B4AlNP4 [R3m] / PET-OMat-S (machine-learned potential) (remark: without LO-TO splitting) / highest Γ-point phonon frequency: 876 1/cm
LaIrSi3 [I4mm], -2.25% biaxial strain in the (110) plane, other dimensions held / MACE-MPA-0 (machine-learned potential) (remark: without LO-TO splitting) / highest Γ-point phonon frequency: 401 1/cm